Computed values

Crystal & Space group & Case & Theory & Remark & Result \\
\hline
Sn on Mo's site in amorphous MoN & - & mean over sites & RPBE on r2SCAN geometries & not checked against measurements; a learned potential made the glass & site-substitution energy against elemental bulk Sn and Mo 2.74 eV \\
indium gallium oxide (amorphous, 2 In per 1 Ga) & - & O atom (bonded to 4 In at 2.07 to 2.44 Å), pristine structure from quench run 6 & r2SCAN meta-GGA & such values missed their lab check; a learned potential made the glass & C_Q(¹⁷O) 3.31 MHz; quadrupolar asymmetry parameter η_Q 0.70 \\
Si3Ge (space group P-4m2) in which Ga replaces 1.56% of the Ge atoms (1.9×10²⁰ cm⁻³) & - & chemically ordered alloy, periodic neutral impurities, r2SCAN lattice of the undoped host, spin-orbit coupling neglected & LAK on r2SCAN geometries & the same calculation in HSE06 missed its lab check & theoretical ΔE_g on doping (host-like band edges) -0.032 eV \\
cubic BAs & F-43m, cubic & strained along the (111) plane normal, no lateral cell relaxation & HSE06 on r2SCAN geometries & not checked against measurements & ideal strength under uniaxial strain (estimated at the r2SCAN peak strain) 30.5 GPa \\
SiC & P63mc & In on Si's site at the C core of the basal 90° Shockley partial, 4H polytype, Burgers vector 1/3⟨1-100⟩, line along ⟨11-20⟩, glide plane (0001), core structure: glide set, with the single-period reconstruction, one defect per 12.3 Å of line & r2SCAN meta-GGA & this method missed its lab check in Si & defect–dislocation binding energy at E_F = E_V + 0.51 eV, positive for attraction 1.12 eV; defect–dislocation binding energy at E_F = E_V + 2.07 eV, positive for attraction 1.12 eV \\
a-SiO2 with an areal fluorine density of 4.1×10¹⁴ cm⁻² & - & etch step (*O)SiF3 + Cl(g) → *O• + SiClF3(g) (Cl• breaking the last Si-O back bond, from the Si side; once the site has reacted with 2 HF), Si site, starting bonds (Å): F 1.56, F 1.57, F 1.57, O 1.60, cell 1.45 nm² & r2SCAN+rVV10 & one patch of a glass that a learned potential made; one site of one small amorphous model; the surface is metastable, as it has a lower form & QTAIM charge of the reacting O atom in the transition state -1.00 e; QTAIM charge of the reacting Si atom in the transition state 3.33 e; QTAIM charge of the reacting Cl atom in the transition state -0.73 e \\
bare (110)-oriented Mo & - & band of the rock of CH3 bonded to Al and Mo (the higher in wavenumber of 2 such; one mode per cell) at the reacting site after the step AlHMe2 → AlMe2* + H*, 1.1 nm² surface cell & r2SCAN+rVV10 & not checked against measurements; the product may have lower forms & infrared band strength per cell for out-of-plane polarisation 0.5 km/mol \\
amorphous indium gallium zinc oxide with an atomic ratio of In:Ga:Zn = 1:4:1 & - & O atom (bonded to 2 Ga and 1 Zn; 3.44 Å from the defect) at interstitial H (charge +1; as a hydroxyl; nearest metals Ga at 2.3 Å, Zn at 2.3 Å, Ga at 2.4 Å, Ga at 2.5 Å and In at 2.8 Å) & HSE06 on r2SCAN geometries & such values missed their lab check; a learned potential made the glass & C_Q(¹⁷O) 6.37 MHz \\
gas-phase insertion Ti(N(CH3)2)2Cl2 + SiF2 → Ti(N(CH3)2)2(SiClF2)Cl & - & - & ωB97X-D3(BJ) & - & Ti Hirshfeld charge (product) 0.39 e; Si Hirshfeld charge (product) 0.32 e \\
CHOH(ads) on Ir(111) (1.9 CH3C5H4/nm² preadsorbed) & - & supercell area of 1.61 nm² & RPBE//rev-vdW-DF2 & the same calculation in rev-vdW-DF2 missed its lab check on clean surfaces & E_form (ref. CH4(g), H2O(g), H2(g)) 1.85 eV \\
the reaction SiHCl3* → SiHCl2* + Cl* on Si-terminated tetragonal MoSi2(112) precovered with 16.9 Si per nm² & - & 1.24 nm² cell & harmonic transition-state theory on rev-vdW-DF2 & this method missed its lab check on clean surfaces' barriers; the layer has a lower arrangement that the search missed; the surface itself rearranges; counts from the reactant's rearranged layer; the top may be too high, as its layer is in a higher form than the reactant's & log₁₀ of the surface reaction probability per collision from the gas phase at 300 °C -5.2 \\
hydrolysis of the Si–C bond of Si(OH)3-CH3 (a low-k organosilicate cluster model) in aqueous solution & - & 1 extra explicit H2O, pure water, direct path, no adduct & ωB97M-V/SMD//B3LYP-D4 & this method missed its lab check & ΔE‡_elec(gas) contribution to ΔG‡ (25 °C) 150.7 kJ mol⁻¹; continuum solvation contribution to the Gibbs energy of activation at 25 °C 19.0 kJ mol⁻¹; ΔZPE term of the free-energy barrier ΔG‡ at 25 °C -0.9 kJ mol⁻¹; thermal enthalpy correction to ΔG‡ (excluding ZPE) at 25 °C -3.2 kJ mol⁻¹; contribution of the entropy of activation to ΔG‡ at 25 °C (−TΔS‡) 40.7 kJ mol⁻¹ \\
pristine rutile GeO2(110) after substitution of 2 Br for each of 0.9 O/nm² & - & 1.07 nm² supercell & HSE06//r2SCAN+rVV10 & sensitive to the slab's thickness & E_v of the slab's upper half relative to E_vac -8.02 eV; conduction band edge of the slab's upper half on the absolute (vacuum) scale -5.50 eV \\
Sc,H-codoped polar orthorhombic HfO2 (Pca2₁) with Sc on 3.12% of cation sites and H on 1.56% of anion sites & - & all stresses relaxed to zero, one SQS model Hf31ScO63H, homogeneous (not domain-wall) switching with polar and spacer layers swapped & r2SCAN+rVV10 & this method missed its lab check; another path to the same state is lower; real films switch at far lower fields & intrinsic switching field from the maximum slope of the energy path, forward 18.2 MV/cm; intrinsic coercive field from the maximum slope of the switching path, backward 16.8 MV/cm \\
indium gallium oxide (amorphous, 1 In per 2 Ga) & - & O atom (bonded to 2 In and 1 Ga; 3.76 Å from the defect) (the lower in coupling of 2 such) at interstitial H (charge +1; as a hydroxyl; nearest metals Ga at 2.2 Å, Ga at 2.4 Å, Ga at 2.5 Å, In at 2.9 Å and Ga at 3.3 Å) & HSE06 on r2SCAN geometries & such values missed their lab check; a learned potential made the glass & C_Q(¹⁷O) 5.09 MHz \\
amorphous indium gallium zinc oxide with an atomic ratio of In:Ga:Zn = 1:3:2 & - & O atom (neighbours Ga at 1.82 Å (which has 4 O), Ga at 1.88 Å (4 O), In at 2.11 Å (5 O)), melt-quench model no. 6, without defects, 1 eV smearing, energy calibration from the experimental ZnO peak position & LAK with a full core hole on r2SCAN geometries & not checked against measurements; a learned potential made the glass & peak absorption cross section at the oxygen K edge (1st peak out of 4) 1.09 Mb; σ_peak (O K-edge, 2nd of 4 peaks) 0.79 Mb; O K-edge XANES intensity at the top of peak 3 of 4 (as a cross section) 0.58 Mb; cross section at the 4th of 4 maxima in the O K-edge XANES 0.37 Mb \\